| Compound | Symmetry | System | Functional | Remark | Result |
|---|---|---|---|---|---|
| AgCu$_{3}$Al$_{6}$ | P3m1 | - | mBEEF | - | density of states within about 0.2 eV of the Fermi level 0.244 states/eV per atom |
| NiAu$_{2}$ | C2/m | under 16 GPa | r²SCAN | - | density of states within about 0.2 eV of the Fermi level 0.554 states/eV per atom; spin polarisation near the Fermi level -47.07 %; largest spin moment on one atom 0.554 μB |
| YZnAl | P6$_{3}$/mmc | biaxial ε$_{∥}$ = -1.2%, (0001) plane | vdW-DF-cx | doubtful: the average over energy may be far from the value at the Fermi level itself, and can even change the other way | density of states within about 0.2 eV of the Fermi level 0.572 states/eV per atom |
| Ni$_{2}$CoPb | F-43m | - | AM05 | - | density of states within about 0.2 eV of the Fermi level 1.550 states/eV per atom; mean Fermi velocity 1.826 10⁵ m/s; spin polarisation near the Fermi level -53.62 %; largest spin moment on one atom 0.755 μB |
| TlFeSe$_{2}$ | C2/m | -3% [010] uniaxial strain, lateral dimensions fixed | HSE06 | not the ground state; doubtful: it relaxed to a cell whose proportions differ from the given one's by over 8% | density of states within about 0.2 eV of the Fermi level 0.182 states/eV per atom; energy relative to the unstrained cell 6.085 meV/atom; uniaxial stress, positive in tension -2.551 GPa |
| FeRh$_{2}$Al$_{3}$ | P4/mmm | - | r2SCAN+SOC | - | density of states within about 0.2 eV of the Fermi level 0.357 states/eV per atom |
| Y$_{2}$RePt$_{3}$Si$_{4}$ | P-4m2 | - | LDA | - | density of states within about 0.2 eV of the Fermi level 0.370 states/eV per atom |
| Pb3CdSe4 | P4/mmm | -3% uniaxial strain along [110] | PBEsol | - | density of states within about 0.2 eV of the Fermi level 0.044 states/eV per atom; energy relative to the unstrained cell 11.31 meV/atom; uniaxial stress, positive in tension -4.599 GPa |
| GePS | C2/m | - | r²SCAN | - | density of states within about 0.2 eV of the Fermi level 0.288 states/eV per atom |
| PbHg$_{4}$S$_{5}$ | I4/mmm | - | HSE06 | - | density of states within about 0.2 eV of the Fermi level 0.145 states/eV per atom |
| Ti$_{3}$Sn | Pm-3m | - | vdW-DF-C09 | - | density of states within about 0.2 eV of the Fermi level 1.433 states/eV per atom; mean Fermi velocity 2.022 10⁵ m/s |
| Sn$_{3}$Ti$_{3}$CoSeS | P-6 | - | r²SCAN | - | density of states within about 0.2 eV of the Fermi level 0.827 states/eV per atom |
| Bi$_{4}$S$_{2}$SeTe$_{3}$ | Imm2 | - | PBEsol | - | density of states within about 0.2 eV of the Fermi level 0.425 states/eV per atom |
| Cu$_{2}$SnTe$_{3}$ | Imm2 | biaxial ε$_{∥}$ = +1%, (010) plane | r2SCAN+SOC | - | density of states within about 0.2 eV of the Fermi level 0.100 states/eV per atom; energy relative to the unstrained cell 1.709 meV/atom; mean in-plane stress, positive in tension 0.929 GPa |
| WMn$_{2}$B$_{4}$ | Immm | - | r²SCAN | - | density of states within about 0.2 eV of the Fermi level 0.300 states/eV per atom; spin polarisation near the Fermi level -26.68 %; largest spin moment on one atom 2.315 μB |
| Pb$_{2}$GeSi | R3m | in the unit cell of Sn$_{2}$GeSi | PBEsol | - | density of states within about 0.2 eV of the Fermi level 0.209 states/eV per atom |